| Crystal | Symmetry | System | Method | Result |
|---|---|---|---|---|
| orthorhombic W₂AgRh | #25 | constrained to the W₂IrRh lattice | HSE06 hybrid DFT | density of states N(E) averaged over approximately EF ± 0.2 eV 0.468 states/eV per atom; mean Fermi speed 5.342 10⁵ m/s |
| tetragonal ordered Ta₂.₅Nb₀.₅Si₂ | #83 | - | r2SCAN+D3(BJ) | density of states N(E) averaged over approximately EF ± 0.4 eV 0.493 states/eV per atom; ΔE_mix vs. P4/mbm Nb₃Si₂ and P4/mbm Ta₃Si₂ 8.026 meV/atom |
| orthorhombic Cs₂KNaOI₂ | #71 | - | r2SCAN+D3(BJ) | mean clamped-ion dielectric constant 3.030; mean long-wavelength refractive index 1.741 |
| rhombohedral AlSiS | #166 | - | DFT-LDA | cell volume per atom 21 Å^3/atom |